First-principles data

Crystal; Space group; Case; Functional; Remark; Result
Hf4Mn; Ibam; -; BEEF-vdW; -; "density of electronic states g(E) within roughly 0.2 eV on either side of the Fermi level 1.127 states/eV per atom; electron spin polarization in an energy window around EF -9.34 %; highest spin magnetic moment among all atomic sites 0.849 Bohr magnetons"
Y3CuSe6; P-1; -; r2SCAN; -; density of electronic states g(E) within roughly 0.2 eV on either side of the Fermi level 0.165 states/eV per atom
CuNb₂; P6₃/mmc; -; LDA; -; density of electronic states g(E) within roughly 0.2 eV on either side of the Fermi level 0.872 states/eV per atom
GaNiZr₄N₂; P-6m2; +1.5% biaxial strain in the (0001) plane, other dimensions held; SOGGA; -; "density of electronic states g(E) within roughly 0.2 eV on either side of the Fermi level 0.696 states/eV per atom; strain energy per atom 7.869 meV atom⁻¹; average in-plane stress (σxx + σyy)/2 (tensile > 0) 5.450 GPa"
fcc iridium; -; +3% biaxial strain in the (110) plane; r2SCAN; -; "density of electronic states g(E) within roughly 0.2 eV on either side of the Fermi level 0.980 states/eV per atom; average vF 7.397 10⁵ m/s; strain energy per atom 59.09 meV atom⁻¹; average in-plane stress (σxx + σyy)/2 (tensile > 0) 20.93 GPa"
Au₃Sr₄Sb; I4/mmm; -2% biaxial strain in the (001) plane; PBEsol; -; "density of electronic states g(E) within roughly 0.2 eV on either side of the Fermi level 0.537 states/eV per atom; strain energy per atom 5.283 meV atom⁻¹; average in-plane stress (σxx + σyy)/2 (tensile > 0) -1.534 GPa"
CsCl-type MoTa; -; on the lattice of MoW; r2SCAN; -; "density of electronic states g(E) within roughly 0.2 eV on either side of the Fermi level 0.535 states/eV per atom; average vF 8.701 10⁵ m/s"
Ba₄AsS₃; Pm-3m; +2.4% biaxial strain in the (111) plane; r2SCAN; -; "density of electronic states g(E) within roughly 0.2 eV on either side of the Fermi level 0.565 states/eV per atom; strain energy per atom 7.264 meV atom⁻¹; average in-plane stress (σxx + σyy)/2 (tensile > 0) 1.443 GPa"
Ga₃Pt₂Y₂; C2/m; -; rVV10; -; density of electronic states g(E) within roughly 0.2 eV on either side of the Fermi level 0.625 states/eV per atom
Eu₂O₂Se; P-3m1; on the lattice of Eu2O2S; PBEsol; -; "density of electronic states g(E) within roughly 0.2 eV on either side of the Fermi level 1.800 states/eV per atom; electron spin polarization in an energy window around EF 99.93 %; highest spin magnetic moment among all atomic sites 6.087 Bohr magnetons"
SnSbAs2; R3m; -; HISS; -; "density of electronic states g(E) within roughly 0.2 eV on either side of the Fermi level 0.471 states/eV per atom; average vF 6.722 10⁵ m/s"
Bi₂Se₂Te; I4/mmm; -; TPSS; -; density of electronic states g(E) within roughly 0.2 eV on either side of the Fermi level 0.332 states/eV per atom
RuCoTi₂Si₂; R3m; -; HISS; -; density of electronic states g(E) within roughly 0.2 eV on either side of the Fermi level 0.408 states/eV per atom
Al₅Co₂Ti; P2/m; -; r2SCAN+rVV10; -; density of electronic states g(E) within roughly 0.2 eV on either side of the Fermi level 0.530 states/eV per atom
Au₅CrAs; P4/mmm; -; OFR2; not the ground state; "density of electronic states g(E) within roughly 0.2 eV on either side of the Fermi level 0.488 states/eV per atom; electron spin polarization in an energy window around EF 16.79 %; highest spin magnetic moment among all atomic sites 3.810 Bohr magnetons"
ZnSbAs; P3m1; -1.5% biaxial strain in the (0001) plane; r2SCAN; -; "density of electronic states g(E) within roughly 0.2 eV on either side of the Fermi level 0.347 states/eV per atom; average vF 9.860 10⁵ m/s; strain energy per atom 3.612 meV atom⁻¹; average in-plane stress (σxx + σyy)/2 (tensile > 0) -1.755 GPa"
In2Se; Fmm2; -; PBEsol; -; "density of electronic states g(E) within roughly 0.2 eV on either side of the Fermi level 0.350 states/eV per atom; average vF 7.064 10⁵ m/s"
Ni₃Cu₃Mo₂; P-6m2; -; TPSS; -; density of electronic states g(E) within roughly 0.2 eV on either side of the Fermi level 1.294 states/eV per atom
Nb₂TaN₃; Immm; -; LAK; -; density of electronic states g(E) within roughly 0.2 eV on either side of the Fermi level 0.442 states/eV per atom
SnZnTi; P6₃/mmc; on the lattice of TiZnAl; PBEsol; -; "density of electronic states g(E) within roughly 0.2 eV on either side of the Fermi level 1.022 states/eV per atom; C11 228.5 GPa; C12 252.8 GPa; C13 147.4 GPa; C33 215.0 GPa; C44 93.90 GPa"
CdZnBa₂; Imm2; -; r2SCAN+SOC; doubtful; density of electronic states g(E) within roughly 0.2 eV on either side of the Fermi level 0.910 states/eV per atom
NbTi₂Hf₂N₅; R-3m; +2.4% biaxial strain in the (0001) plane; r2SCAN; -; "density of electronic states g(E) within roughly 0.2 eV on either side of the Fermi level 0.366 states/eV per atom; strain energy per atom 18.16 meV atom⁻¹; average in-plane stress (σxx + σyy)/2 (tensile > 0) 11.02 GPa"
PdCeAs₂; P4/nmm; -; PBEsol+U+SOC; -; density of electronic states g(E) within roughly 0.2 eV on either side of the Fermi level 0.979 states/eV per atom
NiHfSi₃; P2/m; -1.6% biaxial strain in the (100) plane; vdW-DF-cx; -; density of electronic states g(E) within roughly 0.2 eV on either side of the Fermi level 0.182 states/eV per atom
Au₅Ti₃; P4/mmm; -; r2SCAN; -; "density of electronic states g(E) within roughly 0.2 eV on either side of the Fermi level 0.595 states/eV per atom; electron spin polarization in an energy window around EF 24.34 %; highest spin magnetic moment among all atomic sites 0.728 Bohr magnetons"
Pd₃Si₄; R-3m; -; optB88-vdW; -; density of electronic states g(E) within roughly 0.2 eV on either side of the Fermi level 0.344 states/eV per atom
TiZrHf₂N₄; C2/m; +2% uniaxial strain along [100]; LDA; -; density of electronic states g(E) within roughly 0.2 eV on either side of the Fermi level 0.363 states/eV per atom
Mg4YSe5; I4/mmm; on the lattice of Mg4ScSe5; r2SCAN; -; density of electronic states g(E) within roughly 0.2 eV on either side of the Fermi level 0.175 states/eV per atom
NiIr₈; I4/mmm; +1.5% uniaxial strain along [100], other dimensions held; HSE06; -; "density of electronic states g(E) within roughly 0.2 eV on either side of the Fermi level 0.869 states/eV per atom; strain energy per atom 6.127 meV atom⁻¹; uniaxial stress (+ tensile, − compressive) 9.260 GPa"
TiSnSSe₃; Pm; -; BEEF-vdW; -; density of electronic states g(E) within roughly 0.2 eV on either side of the Fermi level 0.209 states/eV per atom
fcc elemental rhodium; -; +2.4% uniaxial strain along [111]; HSE06; -; "density of electronic states g(E) within roughly 0.2 eV on either side of the Fermi level 0.899 states/eV per atom; average vF 7.894 10⁵ m/s; strain energy per atom 11.06 meV atom⁻¹; uniaxial stress (+ tensile, − compressive) 10.84 GPa"
SnCoIn₂; F-43m; -; SCAN; -; "density of electronic states g(E) within roughly 0.2 eV on either side of the Fermi level 0.949 states/eV per atom; average vF 4.108 10⁵ m/s"